When potassium barium manganese oxide (KBaMnO$_{4}$) (#62) is calculated with r²SCAN+U, the vibrational free energy at 50 K is 55 meV/atom, the vibrational free energy at 100 K is 52 meV/atom, the vibrational free energy at 200 K is 37 meV/atom, the vibrational free energy at 298 K is 12 meV/atom, the vibrational free energy at 600 K is -100 meV/atom and the vibrational free energy at 1000 K is -305 meV/atom.